BeK₂Cs₂As₂ (R3̄m) by r2SCAN meta-GGA -> directionally averaged hole effective mass (harmonic mean) 1.619 mₑ
ordered Zn₀.₂₅Cd₀.₇₅Sb₂ (P1) by r2SCAN meta-GGA -> directionally averaged hole effective mass (harmonic mean) 0.384 mₑ, largest normal-mode wavenumber at the simulation cell's Brillouin-zone center 190.9 cm-1, E_mix (ref. ZnSb₂ and CdSb₂, both Pna21) 5.536 meV atom⁻¹
Al₆P₃SbAs₂ (Cm) by r2SCAN meta-GGA -> directionally averaged hole effective mass (harmonic mean) 0.357 mₑ
ordered K₀.₅Li₀.₅CuBr₂ (I222) by optB88-vdW -> directionally averaged hole effective mass (harmonic mean) 1.033 mₑ
LaFClI (R3m) by DFT-LDA (remark: doubtful) -> directionally averaged hole effective mass (harmonic mean) 0.837 mₑ
BiYRa₂O₆ (C2/m) by r2SCAN meta-GGA (remark: doubtful) -> directionally averaged hole effective mass (harmonic mean) 1.460 mₑ, arithmetic mean of the Voigt and Reuss shear moduli 76.38 GPa, isotropic Young's modulus in the Voigt–Reuss–Hill (VRH) scheme 190.4 GPa, polycrystalline Poisson's ratio ν (Hill average) 0.247, polycrystalline longitudinal sound velocity 5.146 km/s
Pt₃SnS₆Se₂ (P3m1) by r2SCAN+D3(BJ) -> directionally averaged hole effective mass (harmonic mean) 1.585 mₑ
Zn₂SrP₂ (P3̄m1), P = 12 GPa by PBEsol+D3(BJ) -> directionally averaged hole effective mass (harmonic mean) 0.213 mₑ